Calculations on a surface Ru atom (bonded to 9 Ru, and to Mo of the adsorbate; 0.1 Å above the adsorbate-free surface's top heavy atom) beside the adsorbed product of the step MoO2Cl2 → MoOCl2* + O* on bare (0001)-oriented ruthenium surface (surface coverage 0.99 nm⁻²) with r²SCAN+rVV10 (remark: the product may have lower forms) yield a min. Ru-Ru bond distance of 2.63 angstrom, a largest bonded Ru–Ru distance of 2.83 angstrom and a Ru–Mo bond length to the adsorbate of 2.35 angstrom.